RPBE ΔSCF on r2SCAN+rVV10 geometries gives a Cl atom (bonded to 3 Mo of the surface) of reacted ClF3 (split into Cl (on Mo) and 3 × F (on Mo)) on pristine Mo(110) (coverage 0.89 per nm²) (remark: not checked against measurements; other products may be lower) a ΔBE(Cl 2p3/2) vs. Cl bonded to 3 F in gas-phase ClF3, after adding the work function Φ of the adsorbate-free surface of -8.61 eV. HSE06 ΔSCF on r2SCAN+rVV10 geometries predicts that a Cl atom (bonded to Si, and to Hf of the surface; one of 3 alike) of intact adsorbed Si2Cl6 on (-111)-oriented monoclinic HfO2 after surface hydroxylation (2.3 × 10¹⁴ terminal and 2.3 × 10¹⁴ bridging OH groups/cm²) (coverage 0.76 per nm²) (remark: not checked against measurements; partly dissociated, with a bond stretched by over 18%; at best metastable, as a reacted form is lower) has a Cl 2p3/2 core-level shift (CLS) from the line of Cl bound to Si in gas-phase Si2Cl6 of -2.87 eV. r2SCAN ΔSCF on r2SCAN+rVV10 geometries predicts that a Cl atom (in ClH2Si; bonded to Si; accepting 3 H bonds from N) of the adsorbed product of the step N-H* + SiH2Cl2 → N-SiH2Cl* + HCl on AlN(10-10) with 1 ML of NH2 on Al and 1 ML of H on N (1 ML = one per top-layer atom of that element) (coverage 1.08 per nm²) (remark: not checked against measurements; the product may have lower forms) has a Cl 2p3/2 core-level shift (CLS) from the line of Cl bound to Si in gas-phase SiH2Cl2 of -4.76 eV, an initial-state term of ΔEB(Cl 2p3/2) relative to Cl attached to Si in SiH2Cl2 gas of -3.15 eV and a Cl 2p3/2 final-state shift (screening part only) vs. Si-bonded Cl in SiH2Cl2(g) of -1.61 eV. HSE06 ΔSCF on r2SCAN+rVV10 geometries predicts that a Cl atom (bonded to Si; Cl-Si 2.36 Å; one of 2 alike) of intact adsorbed SiMeCl3 on amorphous Al2O3 with a surface OH density of 7.2 nm⁻² (coverage 0.90 per nm²) (remark: not checked against measurements; one small patch, and a learned potential made the glass; the surface is metastable, as it has a lower form; at best metastable, as a reacted form is lower; a bond of the surface opens) has a core-level Cl 2p3/2 binding-energy shift (relative to Cl bonded to Si in gaseous SiMeCl3) of -3.16 eV. r2SCAN ΔSCF on r2SCAN+rVV10 geometries predicts that a Cl atom (bonded to Zr, and to Ti of the surface; Cl-Zr 2.51 Å, Cl-surface Ti 2.45 Å; one of 2 alike) of intact adsorbed ZrCl4 on bare C54-TiSi2(001) (coverage 0.64 per nm²) (remark: not checked against measurements; the thin slab distorts; the surface is metastable, as it has a lower form; partly dissociated, with a bond stretched by over 18%) has a ΔBE(Cl 2p3/2) vs. Cl bonded to Zr in ZrCl4(g) (adsorbate-free surface work function Φ added) of -3.03 eV, a Cl 2p3/2 BE shift, initial-state part (adsorbate-free surface WF added, reference: Cl bonded to Zr in gas-phase ZrCl4) of -0.76 eV and a core-hole screening part of the Cl 2p3/2 CLS relative to Cl bonded to Zr in an isolated ZrCl4 molecule, with the pre-adsorption surface work function added to the binding energy of -2.27 eV. r2SCAN ΔSCF on r2SCAN+rVV10 geometries predicts that a Cl atom (bonded to Si of the surface; one of 2 alike) of reacted Cl2 (split into 2 × Cl (on Si)) on (2×1)-reconstructed Si(100) surface with one Si–OH and one Si–H per dimer, all Si–OH on the same side of the row (coverage 0.85 per nm²) (remark: not checked against measurements; other products may be lower) has a Cl 2p3/2 core-level shift with respect to Cl bound to another Cl in gaseous Cl2 of -4.12 eV, a chlorine 2p3/2 binding energy shift excluding final-state relaxation (measured from Cl bonded to one neighbouring Cl in Cl2 vapour) of -1.68 eV and a final-state contribution to the Cl 2p3/2 core-level shift relative to Cl bonded to Cl in gas-phase Cl2 of -2.44 eV. PBEsol ΔSCF on r2SCAN+rVV10 geometries predicts that a Cl atom (bonded to Ti, and to Si of the surface; one of 2 alike) of intact adsorbed TiCl4 on clean (010)-oriented NiSi surface (Pnma convention, b shorter than a and c) (coverage 0.89 per nm²) (remark: not checked against measurements; the thin slab distorts; the surface is metastable, as it has a lower form; may be in another magnetic state; at best metastable, as a reacted form is lower) has a ΔBE(Cl 2p3/2) vs. Cl bonded to Ti in TiCl4(g) (adsorbate-free surface work function Φ added) of -2.01 eV. HSE06 ΔSCF on r2SCAN+rVV10 geometries predicts that a Cl atom (in Cl3Hf; bonded to Hf, and to Ge of the surface) of the adsorbed product of the step HfCl4 → HfCl3* + Cl* on bare Ge(100), with buckled dimers (p(2×2)) (coverage 0.78 per nm²) (remark: not checked against measurements; the product may have lower forms) has a Cl 2p3/2 core-level shift (CLS) from the line of Cl bound to Hf in gas-phase HfCl4 of -1.99 eV. r2SCAN ΔSCF on r2SCAN+rVV10 geometries gives a Cl atom (in Cl4H2NSi2; bonded to Si; Cl-Si 2.03 Å; one of 3 alike) of the adsorbed product of the step O-Si(SiCl3)Cl2* + NH3 → O-Si(SiCl3)Cl(NH2)* + HCl (earlier: Si2Cl6 binds at O-H and loses Cl as HCl; SiCl3 = trichlorosilyl) on α-cristobalite SiO2(101) with 4.9 single silanols per nm² (coverage 0.61 per nm²) (remark: not checked against measurements; the product may have lower forms) a Cl 2p3/2 core-level shift (CLS) from the line of Cl bound to Si in gas-phase Si2Cl6 of -0.32 eV, an initial-state term of ΔEB(Cl 2p3/2) relative to Cl attached to Si in Si2Cl6 gas of 0.15 eV and a Cl 2p3/2 final-state shift (screening part only) vs. Si-bonded Cl in Si2Cl6(g) of -0.47 eV. PBEsol ΔSCF on r2SCAN+rVV10 geometries gives a Cl atom (bonded to Al) of intact adsorbed AlCl3 on pristine Cu(111) (coverage 1.14 per nm²) (remark: not checked against measurements) a ΔBE(Cl 2p3/2) vs. Cl bonded to Al in AlCl3(g) (adsorbate-free surface work function Φ added) of -3.10 eV. RPBE ΔSCF on r2SCAN+rVV10 geometries predicts that a Cl atom (bonded to 3 W of the surface; one of 4 alike) of the adsorbed product of the step MoCl3* → MoCl2* + Cl* (earlier: MoCl5 dissociates at its bond to Cl, then the fragment gives Cl to the face) on bare W(110) (coverage 0.88 per nm²) (remark: not checked against measurements; one Cl had left the Mo atom beforehand, which the equation doesn't show; the product may have lower forms) has a ΔBE(Cl 2p3/2) vs. Cl bonded to H in HCl(g) (adsorbate-free surface work function Φ added) of -3.22 eV. PBEsol ΔSCF on r2SCAN+rVV10 geometries predicts that a Cl atom (bonded to Si and Co of the surface) of reacted SiH3Cl (split into SiH3 (on Co and Si) and Cl (on Co and Si)) on CoSi2(111) (bare, Si-Co-Si termination) (coverage 0.91 per nm²) (remark: not checked against measurements; other products may be lower) has a ΔBE(Cl 2p3/2) vs. Cl bonded to Si in SiH3Cl(g) (adsorbate-free surface work function Φ added) of -2.19 eV.